Simulation summary

Si4C (I41/amd), As substituting for Si (next to 2 C), 1 in 40 / r²SCAN+SOC (remark: doubtful: it includes the strain energy of another functional's geometry) / substitution energy E_sub: 0.8 eV
cubic Ca3YAu4 (Im-3m, #229), sodium-for-calcium substitution (Na_Ca), 1-in-12 replacement / HSE06 hybrid DFT / mean density of states in a window of roughly ±0.4 eV centred on E_F: 0.561 states/eV per atom
orthorhombic PuBr3 (Cmcm, #63) / rVV10 / volume: 30 Å³/atom
orthorhombic SrMg2O3(010) slab (Immm, #71), 8.3 Å slab / GGA-PBEsol / ionisation energy: 4.5 eV
hexagonal Rh3Sn (P63/mmc, #194) / HSE06 hybrid DFT / mean density of states in a window of roughly ±0.2 eV centred on E_F: 0.567 states/eV per atom
tetragonal Co4PtNi4(110) slab (I4/mmm, #139), 15.9 Å slab / r2SCAN meta-GGA / γ_surf: 2.6 J/m²
tetragonal La5Zn4Al(110) slab (P4/mmm, #123), 10.4 Å slab / HSE12 / mean density of states in a window of roughly ±0.2 eV centred on E_F: 0.646 states/eV per atom
YIrO4 (P21/c), (001) surface, 3.6 Å film / GGA-PBEsol / electron affinity: 4.6 eV
orthorhombic ScPtGaAl (Cmc21, #36) / MACE-MPA-0 (machine-learned potential) / K_0: 113 GPa
Zr5ZnSn3 (P63/mcm) / r²SCAN+SOC / mean density of states in a window of roughly ±0.4 eV centred on E_F: 0.685 states/eV per atom
tetragonal Tl2ZnSnSe4 (I-42m, #121), bismuth-for-zinc substitution (Bi_Zn), 1-in-4 replacement / HSE06 hybrid DFT / computed max. energy gap near E_F: 1.198 eV / computed HOMO-LUMO energy gap ΔE_HL: 0.000 eV
trigonal Y3RhAl3Sn2 (P31m, #157), neutral interstitial yttrium (Y_i), 27-atom simulation cell / LAK (remark: doubtful: a label or description may not fit the structure that was computed) / mean density of states in a window of roughly ±0.4 eV centred on E_F: 0.440 states/eV per atom